Calculated properties

Formula	Case	Theory	Remark	Out-of-plane electronic polarizability per area over ε0 (slope of the potential step against the field) [Å]
AbA BcB-stacked Janus bilayer WSSe (S-W-Se/Se-W-S)	registry given bottom first, anions in caps, applied Ez = D/ε0 with z pointing up, frozen ions	HSE06 on r²SCAN+rVV10 geometries	not checked against measurements	10.53